Within PET-OMat-S+D3(BJ) (machine-learned potential), trigonal GeSSe (space group P3m1) is found to have a Hill shear modulus of 16.96 GPa, a Young's modulus (Voigt–Reuss–Hill average) of 44.08 GPa, a c11 of 113.0 GPa, a c12 of 44.49 GPa, a c13 of 17.60 GPa and a c33 of 28.89 GPa.
Within DFT-PBEsol, orthorhombic Mg3ZnF8 (space group Pmmm) is found to have a Hill shear modulus of 46.13 GPa and a Young's modulus (Voigt–Reuss–Hill average) of 120.6 GPa.